Simulation summary

Crystal & Case & Functional & Remark & Quadrupole coupling C_Q of ¹⁷O [MHz] & Field-gradient asymmetry η \\
\hline
amorphous In-Zn mixed oxide with a molar In-to-Zn ratio of 1:3 & O atom (neighbours In at 2.08 Å (which has 5 O), Zn at 2.12 Å (5 O), Zn at 2.15 Å (4 O), In at 2.21 Å (5 O); 2.87 Å from the defect) at an O vacancy (charge +2; the missing O was bonded to 2 In and 2 Zn; nearest metals In at 1.6 Å, Zn at 2.8 Å, In at 2.8 Å, Zn at 3.2 Å and Zn at 3.2 Å) & DFT-r2SCAN & such values missed their lab check; a learned potential made the glass; includes a lasting rearrangement of the glass & -3.24 & 0.84 \\